DFT results

TM run on ruthenium aluminum silicide Ru₂AlSi in Fm-3m finished: cell volume per atom = 13 Å³ per atom
r²SCAN run on tantalum titanium tungsten silicide TaTiWSi₆ in Fmm2 finished: electron-phonon coupling parameter = 0.313, electron mean free path at 300 K = 9.761 nm